Calculations on Hf4C3Sb2 (P-3m1) (no spin) with r2SCAN meta-GGA yield a cell volume per atom of 17.6 Å^3/atom. Calculations on In2CdGeN4 (I-42m, #121) with r2SCAN meta-GGA yield a minimum surface energy among terminations of the (001) plane of 1.21 J m⁻². With r2SCAN+rVV10, we obtain for GaIn2Os (P42/mnm, #136) a shear modulus G of 66 GPa and an E-modulus of 168 GPa. With r2SCAN meta-GGA, we obtain for double perovskite MoNiBa2O6 a theoretical density of 6.69 g/cm3, an E_hull (compound itself excluded from the hull) of -24 meV/atom and a cohesive energy of 5.66 eV per atom. Calculations on Sc2Pt8Si3Bi2 (Cmce, #64) with r2SCAN meta-GGA yield a theoretical density of 13.18 g/cm3, an E_hull (compound itself excluded from the hull) of 176 meV/atom, a cohesive energy of 5.54 eV per atom and an electronic density of states at the Fermi level N(E_F) of 0.28 per eV per atom. With r2SCAN+rVV10, we obtain for the (110) surface of Li3InSb2 (I-42d) an ionisation energy of 4.42 eV. With r2SCAN meta-GGA, we obtain for Ba2SbBr (R-3m, #166) a theoretical density of 4.62 g/cm3, an E_hull (compound itself excluded from the hull) of 6 meV/atom and a cohesive energy of 3.78 eV per atom. With r2SCAN meta-GGA, we obtain for Zr2Hf2C2O2N (R-3m, #166) a theoretical density of 9.28 g/cm3, an E_hull (compound itself excluded from the hull) of 119 meV/atom, a cohesive energy of 7.61 eV per atom and an electronic density of states at the Fermi level N(E_F) of 0.13 per eV per atom. Calculations on an AlAgF6(01-12) slab (R-3, #148) with HSE06, as a correction to r2SCAN+rVV10 (remark: about 0.9 eV more on a face of like energy) yield a HSE06 depth of the valence band maximum below the vacuum level of 10.92 eV and a HSE06 electron affinity of the most stable surface of 8.03 eV. With HSE06 hybrid DFT, we obtain for Al2LaCaO5F (Pmma, #51) a theoretical direct band gap of 5.69 eV and a theoretical band gap with SOC of 5.67 eV. With HSE06 hybrid DFT, we obtain for HgVO6P (P21/c, #14) a cell volume per atom of 16.5 Å^3/atom. With r2SCAN+rVV10, we obtain for TaAl2NaN4 (P-3m1, #164) a shear modulus G of 110 GPa and an E-modulus of 270 GPa.